First-principles data

With vdW-DF-cx, we obtain for a 2D slab of GeBi2Te4 (#166) (1 monolayer) an E_form of -0.2 eV atom⁻¹.

With PBEsol, we obtain for Pb4Sn4S4Te3Se (R3m) an E_form of -0.4 eV atom⁻¹.